Simulation summary

optB86b-vdW gives Ca2Pd2TeSeO12 in C2 (remark: doubtful: it includes the strain energy of another functional's geometry) a CaPdSeO$_6$–CaPdTeO$_6$ mixing energy (P312 endmembers as reference) of 1.962 meV atom⁻¹.